Task: estimate the r2SCAN meta-GGA result for Hf₃Ag₄ (I4/mmm, #139).
Answer: bulk modulus B_0 130 GPa

Q: What does r2SCAN meta-GGA give for LaGaIrO₆ (P3̄1c, #163)?
A: The abs(C_Q) for Ga is 5.28 MHz, the frequency of the uppermost Ga NQR line is 2.65 MHz, the oxygen electric field gradient (V_zz) is 6.75 ×10²¹ V/m², the η_Q(O) is 0.22, the abs(C_Q) for O is 4.18 MHz and the frequency of the uppermost O NQR line is 1.24 MHz.

Q: What does r2SCAN+rVV10 give for MgSe (R3m, #160)?
A: The average Bader volume of Mg is 6.8 Å^3 and the average Bader volume of Se is 45.3 Å^3.

Q: What does r2SCAN meta-GGA give for CaAuGa₂ (Cmcm, #63)?
A: The bulk modulus B_0 is 76 GPa.

Task: estimate the r2SCAN meta-GGA result for ScPt₅Ge (P4/mmm, #123).
Answer: ratio of absorption cross-section to particle volume for a small sphere suspended in water at wavelengths of 400 to 700 nm 8.5 μm²/μm³ and ratio of absorption cross-section to particle volume for a small sphere suspended in water at wavelengths of 700 to 1350 nm 3.0 μm²/μm³

Task: estimate the r2SCAN meta-GGA result for La3Mg7Rh4 (C2/m).
Answer: average Bader volume of La 24.2 Å^3, average Bader volume of Mg 9.0 Å^3 and average Bader volume of Rh 42.0 Å^3

Q: What does r2SCAN meta-GGA give for HoTl₃ (Pm3̄m, #221)?
A: The holmium electric field gradient (V_zz) is 0.00 ×10²¹ V/m², the thallium electric field gradient (V_zz) is 29.0 ×10²¹ V/m² and the η_Q(Tl) is 0.00.

Q: What does r2SCAN+rVV10 give for TlHoS₂ (R3̄m, #166)?
A: The volume per atom is 25.4 Å^3/atom.